* Mg2PAs3 (Cmc21): DFT-r2SCAN energy of formation -0.34 eV/atom